First-principles data

matlockite-type FISr (with the lattice vectors of BaFI) was studied in PBEsol, where its mean distance from the Sr site to its 4 nearest neighbours equals 2.568 Å.